First-principles data

We ran SevenNet-l3i5 (machine-learned potential) on a neutral O vacancy (site 5 of 6) in MgCdSn2O6 (Cm, monoclinic) (30-atom cell, from the pure elements) and found that its defect formation energy is 4.17 eV. When a neutral Ag vacancy in Ti6AgAu (Fm-3m, cubic) (32-atom cell, from the pure elements) is calculated with DFT-PBE, the defect formation energy is 2.33 eV.